Computed values

crystal, symmetry, theory, mean interband ε2 from 800 to 2500 nm
orthorhombic As3FLa4, No. 65, r2SCAN+rVV10, 7.7